Simulation summary

When Fe_1 on clean RuAl(110) (unreacted on the surface) is calculated with PBEsol (remark: the same calculation in r2SCAN+rVV10 missed its lab check), the energy released on adsorbing a free atom from vacuum (positive if exothermic) is 4.74 eV.
We ran r²SCAN+rVV10 on Fe_1 on clean RuO2(110) (unreacted on the surface) (remark: this method missed its lab check; the slab's magnetism may be an artefact) and found that its energy released on adsorbing a free atom from vacuum (positive if exothermic) is 4.16 eV.
When a single Zn adatom on Mo(110), with half a layer of O in threefold hollows (2×1) (unreacted with the surface) is calculated with r²SCAN+rVV10 (remark: this method missed its lab check), the energy released on adsorbing a free atom from vacuum (positive if exothermic) is 1.09 eV.
We ran r²SCAN+rVV10 on a single Re atom adsorbed on the pristine β-Si3N4(0001) surface (unreacted on the surface) (remark: this method missed its lab check; the surface is metastable, as it has a lower form) and found that its energy released on adsorbing a free atom from vacuum (positive if exothermic) is 5.75 eV.
When a single Ru adatom on bare monoclinic WO3(001) (unreacted with the surface) is calculated with HSE06+D3(BJ)//r²SCAN+rVV10 (remark: the same calculation in r2SCAN+rVV10 missed its lab check), the energy released on adsorbing a free atom from vacuum (positive if exothermic) is 2.90 eV.
We ran PBEsol on Bi on Si(111) fully capped with CH3 (one per top Si atom), single-adatom limit (unreacted on the surface) (remark: the same calculation in r2SCAN+rVV10 missed its lab check) and found that its energy released on adsorbing a free atom from vacuum (positive if exothermic) is 0.05 eV.
When a single Ag adatom on α-cristobalite SiO2(101) with 2.4 OSiMe3 and 2.4 OH per nm² (unreacted on the surface) is calculated with rev-vdW-DF2 (remark: the same calculation in r2SCAN+rVV10 missed its lab check; an atom lies within the surface), the energy released on adsorbing a free atom from vacuum (positive if exothermic) is 0.31 eV.
We ran r²SCAN+rVV10 on a single Sn adatom on bare C54-TiSi2(001) (unreacted on the surface) (remark: this method missed its lab check; the thin slab distorts; the surface is metastable, as it has a lower form) and found that its energy released on adsorbing a free atom from vacuum (positive if exothermic) is 4.11 eV.
When a single Pd adatom on Ir(111) (unreacted with the surface) is calculated with r²SCAN+rVV10 (remark: this method missed its lab check), the energy released on adsorbing a free atom from vacuum (positive if exothermic) is 4.01 eV.
When a single Fe adatom on the uncovered wurtzite ZnO(10-10) surface (unreacted on the surface) is calculated with PBEsol (remark: the same calculation in r2SCAN+rVV10 missed its lab check), the energy released on adsorbing a free atom from vacuum (positive if exothermic) is 2.56 eV.
We ran r²SCAN+rVV10 on a single Ta adatom on bare ZrN(100) (unreacted with the surface) (remark: this method missed its lab check) and found that its energy released on adsorbing a free atom from vacuum (positive if exothermic) is 4.81 eV.
When a single Fe adatom on a free monolayer of MoS2, with one top S in 16 missing (unreacted on the surface) is calculated with HSE06+D3(BJ)//r²SCAN+rVV10 (remark: the same calculation in r2SCAN+rVV10 missed its lab check), the energy released on adsorbing a free atom from vacuum (positive if exothermic) is 3.60 eV.